Calculated properties

When the solute Ag on the (100) surface of Cu (Fm-3m) (unreconstructed, with the step along [011], on the vicinal (9 -1 1) surface with terraces 11.4 Å wide, one Ag per 7.6 Å of step) is calculated with r2SCAN+rVV10 on rescaled PBEsol geometries (remark: not checked against measurements; the binding is too near zero to tell its sign), the step-edge binding energy Eb (most favourable terrace site to most favourable step site, positive for attraction to the step) is 0.04 eV, the change in step formation energy per unit length when Ag moves from a terrace site to a step site is -5 meV/Å, the dilute-limit Boltzmann estimate of log10(best step site occupancy/best terrace site occupancy) at 25 °C is 0.6, the dilute-limit Boltzmann estimate of log10(best step site occupancy/best terrace site occupancy) at 200 °C is 0.4 and the dilute-limit Boltzmann estimate of log10(best step site occupancy/best terrace site occupancy) at 400 °C is 0.3.